C<sub>18</sub>H<sub>4</sub>Br<sub>4</sub>N<sub>4</sub>S<sub>4</sub> (space group P-1) was studied in r2SCAN+D3(BJ), where its mass per unit volume equals 2.457 g cm⁻³, its average nearest-neighbour interatomic distance equals 1.390 Å, its unit-cell parameter a equals 6.302 Å, its b lattice parameter equals 7.846 Å, its lattice parameter c equals 10.38 Å and its mean first-shell distance at the Br site equals 1.885 Å.

Within r2SCAN+rVV10, TiHf<sub>2</sub>S<sub>6</sub> (space group P-31m) is found to have a mass per unit volume of 5.174 g cm⁻³, an average nearest-neighbour interatomic distance of 2.466 Å, a unit-cell parameter a of 6.163 Å, a lattice parameter c of 5.827 Å and a mean distance between the hafnium site and the 6 closest atoms of 2.526 Å.

Experiment gives ZnTiO3 (R-3) a density of 5.16 g/cm³. LiNbO3-type ZnTiO3 (space group R3c) was studied in DFT-HSE06, where its mass per unit volume equals 5.217 g cm⁻³ and its average nearest-neighbour interatomic distance equals 1.887 Å.

AgGaSTe (space group R3m) was studied in r2SCAN+D3(BJ), where its mass per unit volume equals 6.004 g cm⁻³ and its unit-cell parameter a equals 3.991 Å.

NbMo3Se2Te6 (space group P3m1) was studied in r2SCAN+rVV10, where its mass per unit volume equals 7.269 g cm⁻³, its average nearest-neighbour interatomic distance equals 2.680 Å, its unit-cell parameter a equals 3.524 Å and its mean distance between the niobium site and the 6 closest atoms equals 2.692 Å.

Sc<sub>3</sub>RhNi<sub>2</sub>Ge<sub>3</sub> (space group Amm2) was studied in DFT-r2SCAN, where its mass per unit volume equals 6.721 g cm⁻³, its average nearest-neighbour interatomic distance equals 2.563 Å, its unit-cell parameter a equals 3.900 Å, its b lattice parameter equals 11.09 Å, its lattice parameter c equals 6.548 Å and its mean distance between the nickel site and the 12 closest atoms equals 2.793 Å.

BaMn<sub>2</sub>Al<sub>2</sub> (space group I4/mmm) was studied in DFT-PBEsol, where its mass per unit volume equals 4.654 g cm⁻³, its average nearest-neighbour interatomic distance equals 2.741 Å, its unit-cell parameter a equals 4.301 Å, its lattice parameter c equals 11.62 Å and its mean distance between the aluminum site and the 5 closest atoms equals 2.656 Å.

Within DFT-HSE06, BaAg<sub>2</sub>SiS<sub>3</sub>Se (space group Cmm2) is found to have a mass per unit volume of 4.793 g cm⁻³, an average nearest-neighbour interatomic distance of 2.412 Å, a unit-cell parameter a of 9.619 Å, a b lattice parameter of 9.746 Å and a lattice parameter c of 8.224 Å.